First-principles data

Crystal; Case; Method; Remark; Fermi contact term for ⁶¹Ni [MHz]
Si-I; Ni_{i}–B_{Si}, charge 0, spin 1/2, about Cs symmetry, nucleus: Ni with 1 B at 2.10 Å and 7 Si at 2.44 to 2.77 Å, part of the defect and with the most spin; r2SCAN on HSE06 geometries; "transition-metal guests' couplings missed their lab check; another electronic state than HSE06's; much of the isotropic part may be the PAW potential's error; the orbital term is left out, and may be large"; 14.9